Calculated properties

| formula | symmetry | method | energy of formation [eV per atom] |
|---|---|---|---|
| LiBiO2 | Ibam | r²SCAN+rVV10 | -1.64 |
| ZrTi2N3 | Fddd | r²SCAN | -1.89 |
| Zr8C7 | Fm-3m | r²SCAN | -0.96 |
| W7Mo4Tc2Pb | P4/nmm | r²SCAN+rVV10 | 0.04 |
| Y2MgBe2Si2O10 | P21/c | r²SCAN | -3.27 |
| Cs6Ag3Ta2SbTe12 | C2/c | r²SCAN+rVV10 | -0.73 |
| ScZr11N16 | Pm | r²SCAN | -1.76 |
| Ta2ReAl3 | P63/mmc | r²SCAN | -0.36 |